Calculated properties

Within r2SCAN+D3(BJ)-ATM, a two-dimensional (2D) nanosheet of CuC<sub>4</sub>N<sub>2</sub>H<sub>4</sub>Cl<sub>2</sub> (C2/m) (1 monolayer) is found to have an electron affinity χ of 4.62 eV.
Within PBEsol, the (100) surface of AgIBr2 (C2/m) (11.0 Å film) is found to have an electron affinity χ of 5.10 eV.
the BaAgSbSe<sub>3</sub> (110) surface (P2<sub>1</sub>/m) (11.3 Å slab) was studied in optB86b-vdW, where its electron affinity χ equals 3.29 eV.
A (110) thin film of Ga<sub>2</sub>PAs (t ≈ 10 Å, outermost As atoms replaced with N) was studied in HSE06 (remark: doubtful: the cells may differ in a second way, such as a distortion that only some of them made, so their differences needn't come from the stated change), where its electron affinity χ equals 4.10 eV.
Within PBEsol, the Pb<sub>4</sub>CdS<sub>3</sub>Se<sub>2</sub> (11-20) surface (R3m) (6.2 Å slab) (remark: doubtful: the cell's symmetry or starting geometry may have kept it from a lower structure) is found to have an electron affinity χ of 4.17 eV.
Within PBEsol, the CsK<sub>2</sub>AsO<sub>4</sub> (100) surface (I-42m) (9.6 Å slab) is found to have an electron affinity χ of 2.26 eV.
the CaRu<sub>2</sub>O<sub>6</sub> (11-20) surface (P-31m) (5.2 Å slab) was studied in r2SCAN+D3(BJ), where its electron affinity χ equals 4.50 eV.
Within SG4, the CdHg<sub>2</sub>S<sub>2</sub>Se (010) surface (Cmc2<sub>1</sub>) (7.3 Å slab) is found to have an electron affinity χ of 4.47 eV.
Within HSE06, the (010) surface of Cs2PdBi2 (Cmcm) (22.7 Å film) is found to have an electron affinity χ of 1.66 eV.
Within PBEsol+SOC, the (110) surface of Ni2P2O7 (C2/m) (5.0 Å film) (remark: not the ground state) is found to have an electron affinity χ of 6.22 eV.
the lithium niobite (11-20) surface (R3m) (7.2 Å slab) was studied in r2SCAN+D3(BJ), where its electron affinity χ equals 2.68 eV.
Within r2SCAN, a (010) thin film of Mn<sub>2</sub>Ag<sub>2</sub>AlS<sub>6</sub> (with a thickness of about 10 Å, orientation given in the ordered crystal's own axes) is found to have an electron affinity χ of 5.30 eV.